## orthorhombic In5Rh (space group Pmma)
HSE06 results
density of states within about 0.4 eV of the Fermi level: 0.302 states/eV per atom

## hexagonal CuSc6Se2 (space group P-62m)
r²SCAN results
density: 4.566 g/cm³
mean distance to the nearest neighbour: 2.783 Å
lattice constant a: 7.492 Å
lattice constant c: 3.674 Å
mean distance from Se to its 9 nearest neighbours: 2.905 Å

## orthorhombic Ni2W (space group Immm)
WC results
calculated band gap: 0.0 eV

## tetragonal magnesium boronitride (space group P4/mmm), (110)-oriented surface, film 8.7 angstroms in thickness
LDA results
calculated band gap: 0.6 eV